{"formula": "PdPt4Fe5", "sg": "P2/m", "xc": "EAM (force field)", "remark": "without LO-TO splitting", "maximum zone-center phonon frequency (no LO-TO splitting) [cm-1]": 253}
{"formula": "CaMgCu", "sg": "Pbcm", "case": "neutral Mg-on-Ca antisite, 24-atom cell, from the pure elements", "xc": "DFT-r2SCAN", "defect formation energy [eV]": 0.50}
{"formula": "TiCdNa2O4", "sg": "I-4", "case": "(100) surface plane, 7.6 Å film", "xc": "DFT-PBEsol", "E_surf [J/m^2]": 0.92}
{"formula": "CsCuBr3", "sg": "C2221", "case": "neutral Cu vacancy, 40-atom cell", "xc": "DFT-r2SCAN", "mean outward relaxation of the nearest neighbours around the defect [Å]": 0.410, "max. displacement of host atoms [Å]": 0.870}
{"formula": "MoCoNi", "sg": "P3m1", "xc": "MACE-MPA-0 (machine-learned potential)", "mean atomic volume [Å3/atom]": 12.7}
{"formula": "In3Sc9N2", "sg": "P-3m1", "case": "Zn atom occupying an In lattice site (site 2 of 2), 1 in 6", "xc": "DFT (LDA)", "electronic density of states near the Fermi level (within about 0.4 eV) [states/eV per atom]": 0.773}
{"formula": "hexagonal ZrO", "sg": "P-62m", "case": "K substituting for Zr (6-fold site), 1 in 18", "xc": "DFT-PBEsol", "electronic density of states near the Fermi level (within about 0.4 eV) [states/eV per atom]": 0.242}
{"formula": "Al4Pt2Ru", "sg": "R-3m", "case": "(0001) surface plane, 13.7 Å film", "xc": "DFT-PBEsol", "electronic density of states near the Fermi level (within about 0.2 eV) [states/eV per atom]": 0.378}